| Crystal | System | Method | Remark | E_bind of N (isolated-atom reference, positive = stable against loss of the atom), same charge +1 with and without the atom [eV] |
|---|---|---|---|---|
| N-decorated V_O near the interface of La-doped HfO2/SiO2 on Si(001) | first SiO2/HfO2 interface (no. 2), 0.2 Å into the amorphous HfO2 | r²SCAN | one site in one model; not checked against measurements | 2.76 |